Calculated properties

We ran r2SCAN+rVV10 on methoxo(methyl)bis(methylcyclopentadienyl)hafnium adsorbed on OH-terminated amorphous InGaZnO4 (6.9 OH nm⁻²) (in-plane cell area 1.16 nm²) (remark: one patch of a glass that a learned potential made; the slab has a lower form) and found that its shortest distance from the molecule's Hf to the surface's O is 2.20 Å, its shortest distance from the molecule's O to the surface's Ga is 1.95 Å, its maximum relative elongation of the molecule's Hf–O bonds on adsorption is 13 % and its net Bader charge of the adsorbed molecule is 0.07 e.